DFT results

C₁₂H₈Ag₂N₄ (space group C2/c, #15), (100) surface plane, terminated by a half layer of Ag, with N beneath by r²SCAN+rVV10 => surface energy 0.42 J/m2
C₁₄H₈AgN₅ (space group C2/c, #15), (131̄) surface plane, NH-terminated, with H, H, NH and 2 H beneath by r²SCAN+rVV10 => surface energy 0.18 J/m2
InO₈ScW₂ (space group P3̄m1, #164), (0001) surface plane, terminated by a half layer of In, with O beneath by r²SCAN+U => surface energy 0.17 J/m2
Au₂Nb (space group P6/mmm, #191), (101̄0) surface plane, Au-terminated, with Nb beneath by r2SCAN => surface energy 2.07 J/m2
CaLaCrWO6 (space group Pc), (010) surface, ending in 2 O over Ca by r²SCAN+U => surface energy 1.40 J/m2
CuO₆V₂ (space group P1̄, #2), (101) surface plane, O-terminated, with 2 O beneath by r2SCAN => surface energy 0.46 J/m2
CdCsDyTe₃ (space group Cmcm, #63), (011) surface plane, Cd-terminated, with Te beneath by r²SCAN+rVV10 => surface energy 0.42 J/m2
W2C (space group P-31m), (11-21) surface, ending in half a plane of C over 3 W by r2SCAN => surface energy 2.49 J/m2